Calculated properties

C dangling bond (backed by three C, a C on a Si site of the top layer) with B in place of the C near the interface of SiO2 on the polar faces of 4H-SiC (model 4), 1.1 Å into the 4H-SiC from interface 1, the Si face, (0001), of 4H-SiC against SiO2 | hybrid DFT (HSE06) (remark: one site in one model; shallow levels aren't counted) | energetically favored charge state across the whole 4H-SiC bandgap 0.00 e